r2SCAN+rVV10 run on MoS2 monolayer with O on 0.7 S sites per nm², periodic surface cell, 1.40 nm² in area (remark: from a provisional projection) finished: ⟨ICOHP⟩ of intact Mo–S back bonds, before modification, surface Mo sites taking up 1 added O = -3.46 eV, bond-averaged ICOHP for intact back bonds from surface Mo with 1 added O to neighboring S, after modification = -3.48 eV